Computed values

crystal & symmetry & case & functional & remark & result \\
\hline
Pb$_{2}$Zn$_{2}$SSe$_{3}$ & R3m, #160 & - & SG4 & - & E$_{form}$ -0.41 eV per atom \\
Sr3RuO6 & C2/m & -0.5% uniaxial strain along [100] & r2SCAN & - & maximum distance from Sr to its first-shell neighbors 2.575 Å; avg. transverse strain ε$_{T}$ 0.138 % \\
CoIn$_{2}$PbO$_{6}$ & R3, #146 & - & PBEsol & - & E$_{form}$ -1.23 eV per atom \\
Mn$_{3}$IrRhS$_{8}$ & Cm, #8 & at 4 GPa & HSEsol & - & net magnetic moment μ 0.85 Bohr magnetons per atom \\
AuSnSb & F$\bar{4}$3m, #216 & - & r2SCAN & - & K$_{0}$ 74 GPa \\
MoRhCoCu & F$\bar{4}$3m, #216 & - & SCAN & not the ground state & net magnetic moment μ 0.29 Bohr magnetons per atom \\
wurtz-kesterite Ag$_{2}$ZnSiS$_{4}$ & - & +3% uniaxial strain along [010], other dimensions held & r2SCAN & - & average electron effective mass 0.22 mₑ \\
RuW$_{3}$Ni$_{2}$Ag$_{2}$Al$_{8}$ & Fmmm, #69 & on the lattice of RuW3Ni2Cu2Al8 & r2SCAN & - & K$_{0}$ 207 GPa \\
C$_{6}$H$_{6}$S$_{6}$ & P2$_{1}$/c, #14 & at 6 GPa & HSE06+D3 & - & computed band gap 3.20 eV \\
Ru$_{2}$Co$_{3}$Si$_{10}$ & R$\bar{3}$m, #166 & at 2.5 GPa & MACE-MPA-0 (machine-learned potential) & - & volume per atom 13.6 A^3/atom \\
Sr$_{5}$Ag & P4/mmm, #123 & - & vdW-DF3-opt2 & doubtful: it includes the strain energy of another functional's geometry & E$_{form}$ -0.09 eV per atom \\
LiAgIn2Sn2Se8 & Imm2 & - & PBE0 & - & computed band gap 1.59 eV \\
Cd$_{4}$HgTe$_{2}$Se$_{3}$ & Cm, #8 & - & r2SCAN & - & E$_{form}$ -0.56 eV per atom \\
InTlF$_{6}$ & R$\bar{3}$, #148 & on the lattice of BiTlF6 & HSE06 & - & computed minimum direct energy gap 4.313 eV \\
Co6NiTa2V2 & P3m1 & -3% biaxial strain in the (0001) plane & r2SCAN+rVV10 & - & volume per atom 11.7 A^3/atom \\
IrMn$_{7}$ & Fm$\bar{3}$m, #225 & -0.5% uniaxial strain along [001] & PBEsol & - & volume per atom 10.9 A^3/atom \\
Co$_{5}$Ni$_{7}$ & C2/m, #12 & - & r2SCAN & doubtful: it includes the strain energy of another functional's geometry & E$_{form}$ -0.01 eV per atom \\
InTi$_{3}$Bi$_{5}$ & P6/mmm, #191 & - & rMS-RPBEl & doubtful & mean density of states in a window of roughly ±0.2 eV centred on E$_{F}$ 0.706 states/eV per atom \\
Ca$_{2}$InSbO$_{6}$ & R3, #146 & - & HSE06 & - & volume per atom 12.8 A^3/atom \\
Zr$_{3}$SiO$_{8}$ & I$\bar{4}$2m, #121 & - & PBEsol & - & elastic stiffness constant C$_{13}$ 128.8 GPa; elastic stiffness constant C$_{33}$ 349.3 GPa; elastic stiffness constant C$_{44}$ 6.88 GPa; ν (Hill average) 0.417 \\
Ca$_{2}$MgNi$_{4}$Sn$_{3}$ & P$\bar{4}$m2, #115 & - & WC & doubtful: it includes the strain energy of another functional's geometry & E$_{form}$ -0.40 eV per atom \\
RbKBa2Sb2 & P-6m2 & - & MN12-SX & - & computed minimum direct energy gap 0.896 eV \\
ZnTiF$_{6}$ & R$\bar{3}$, #148 & - & LDA & doubtful: it includes the strain energy of another functional's geometry & E$_{form}$ -3.19 eV per atom \\
Ti$_{2}$Fe$_{2}$Rh$_{2}$GaAl & P$\bar{4}$m2, #115 & +6.75% shear strain between [100] and [001] & HSE06 & - & total energy per atom referenced to zero strain 29.02 meV atom⁻¹; τ$_{shear}$ 10.75 GPa \\
LaHg2Al & Fm-3m & - & r2SCAN & - & K$_{0}$ 65 GPa \\
ψ-Au$_{3}$In$_{2}$ & - & -0.8% biaxial strain in the (10-10) plane & HSE06 & - & mean density of states in a window of roughly ±0.2 eV centred on E$_{F}$ 0.215 states/eV per atom; total energy per atom referenced to zero strain -0.084 meV atom⁻¹; average in-plane stress (σ$_{xx}$ + σ$_{yy}$)/2 (tensile > 0) -0.023 GPa \\
RhCoZnAl & F$\bar{4}$3m, #216 & - & vdW-DF3-opt1 & - & volume per atom 12.3 A^3/atom \\
TaMo$_{2}$Si$_{3}$C$_{6}$ & P3m1, #156 & - & PET-OMat-S (machine-learned potential) & - & elastic stiffness constant C$_{44}$ 52.39 GPa; ν (Hill average) 0.329; longitudinal sound speed in the polycrystalline material 6.987 km s⁻¹; polycrystalline transverse sound velocity 3.529 km s⁻¹; Debye characteristic temperature from elastic data 516.1 K \\
Ca$_{4}$Sn$_{2}$S$_{3}$O$_{5}$ & Pm, #6 & - & r2SCAN & - & average electron effective mass 0.35 mₑ \\
Mn$_{2}$GeAl & P4/mmm, #123 & - & PBEsol & - & computed band gap 0.00 eV \\
BaAlInPo4 & P4222 & - & SOGGA & - & E$_{form}$ -0.54 eV per atom \\
HfNb$_{2}$TiO$_{8}$ & P2/m, #10 & - & r2SCAN & - & volume per atom 11.7 A^3/atom \\